Computed values

According to r2SCAN+D3(BJ), C₁₀H₆Se₂ (space group P-1, #2) (same cell size and shape as C₁₀H₆S₂) (remark: doubtful) has a hole effective mass (harmonic mean over directions) of 1.888 m_e.
At the HSE06 level, intermetallic Pt₁₀SnPb (space group Pmmm, #47) shows an E_f of -0.23 eV atom⁻¹.
At the r2SCAN level, ordered In₀.₇₅Ga₀.₂₅Te₀.₂₅S₀.₇₅ (space group Pm, #6) (+1% biaxial strain in (001), no Poisson relaxation) shows a strain energy of 0.695 meV atom⁻¹ and a mean in-plane stress σ∥ (positive = tensile) of 0.510 GPa.
At the r2SCANh level, Bi₄As₂Se₃ (space group P-3m1, #164) (+0.75% axial strain in the [1-100] direction) shows a calculated minimum direct band gap of 0.916 eV.
At the HSE06 level, Fe13Ge3 (space group Pm-3m) (+1.5% uniaxial strain along [110]) shows a calculated band gap of 0.00 eV.
At the rVV10 level, AtIBr₂ (space group Cmc2₁, #36) shows an E_f of -0.45 eV atom⁻¹.
At the PET-OMat-S (machine-learned potential) level, ZnAg₂Mn₂O₆ (zinc silver manganese oxide) (space group R-3, #148) shows a mean atomic volume of 12.1 Å³ per atom.
At the PBEsol level, ordered In₀.₂₅Al₀.₇₅P₀.₂₅Sb₀.₇₅ (space group Pmm2, #25) shows a lattice parameter a of 4.296 Å, a unit-cell parameter b of 4.297 Å, a lattice parameter c of 12.14 Å, a theoretical density of 4.388 g/cm^3 and a mean nearest-neighbour distance of 2.596 Å.
At the r2SCAN level, LiCuZnHfS₄ (space group P222, #16) (+1% axial strain in the [010] direction) shows a hole effective mass (harmonic mean over directions) of 1.433 m_e, a strain energy of 0.156 meV atom⁻¹ and a uniaxial stress (tension positive) of 0.336 GPa.
At the r2SCAN level, KInAs (potassium indium arsenide) (space group C2/m, #12) shows an E_f of -0.58 eV atom⁻¹.
At the LDA level, Au2SnBi (space group P-6m2) (remark: doubtful: the average over energy may be far from the value at the Fermi level itself, and can even change the other way) shows a density of states within about 0.2 eV of the Fermi energy of 0.398 states/eV per atom.
At the LDA level, Rb4PtAs2 (space group R-3m) (at 1.5 GPa) shows a mean atomic volume of 33.8 Å³ per atom.
According to r2SCAN, intermetallic CoCu₄Al₂ (space group I4mm, #107) has an E_f of 0.02 eV atom⁻¹.
At the PBEsol level, intermetallic Ru₄Cu₂NiAl₇ (space group C2/m, #12) shows a K0 of 186 GPa.
At the PET-OMAD-S (machine-learned potential) level, Li₂BeSi (lithium beryllium silicide) (space group F-43m, #216) shows a modulus of rigidity (Hill average) of 51.87 GPa, a Young's modulus (Voigt–Reuss–Hill average) of 122.8 GPa, a stiffness matrix element C11 of 115.7 GPa, a stiffness matrix element C12 of 39.12 GPa, a stiffness matrix element C44 of 63.59 GPa and a Voigt-Reuss-Hill Poisson ratio ν_VRH of 0.183.
At the B3LYP level, Be₂Mg₃Se₂Te₃ (space group R3m, #160) (biaxially strained by +2% in the (0001) plane) shows a calculated minimum direct band gap of 2.820 eV.
At the r2SCAN level, intermetallic Ca₃YPt₄ (space group I4/mmm, #139) (+1.5% axial strain in the [001] direction) shows an average transverse strain of -0.465 %.
At the r2SCAN level, MgIn₂SiN₄ (space group I-42m, #121) shows a CBM effective mass of 0.21 m_e.
At the PBEsol level, PbBi3Fe3TiO12 (space group R3) (remark: doubtful) shows a mean atomic volume of 11.9 Å³ per atom.
At the PBEsol level, LuNi₂TaO₆ (lutetium nickel tantalum oxide) (space group R3, #146) (remark: doubtful) shows a hole effective mass (harmonic mean over directions) of 3.561 m_e.
According to PBEsol, MgCoPtIn (space group P4/mmm) has a calculated band gap of 0.00 eV.
According to r2SCAN+SOC, LaScNb₂Si₂ (lanthanum scandium niobium silicide) (space group Ima2, #46) has a density of states within about 0.4 eV of the Fermi energy of 0.679 states/eV per atom.
According to r2SCAN, Cs₂SnBrCl₃I₂ (space group Aem2, #39) has a hole effective mass (harmonic mean over directions) of 0.870 m_e and a ΔE relative to the Fmm2 configuration of 5.461 meV atom⁻¹.
At the r2SCAN+SOC level, intermetallic Ti₃Rh₆SnPb₂ (space group Immm, #71) (remark: doubtful: it includes the strain energy of another functional's geometry) shows an E_f of -0.59 eV atom⁻¹.